Calculated properties

In(101) on top of PbWO$_{4}$(101) (scheelite type) was studied in r2SCAN+rVV10 with HSE06 band edges, where its electron barrier equals 1.45 eV.